First-principles data

[r2SCAN+rVV10] MoO2Cl2 adsorbed on Mo(110), with half a layer of O in threefold hollows (2×1), coverage 0.89 per nm², intact (remark: partly dissociated, with a bond stretched by over 18%): shortest interfacial Mo–Mo bond (adsorbate–surface) = 2.63 Å, length of the shortest adsorbate-to-surface O-Mo bond = 2.04 Å, length of the shortest adsorbate-to-surface Mo-O bond = 2.10 Å, largest Mo-O bond length change upon adsorption = 0.393 Å, largest Mo-Cl bond length change upon adsorption = 0.023 Å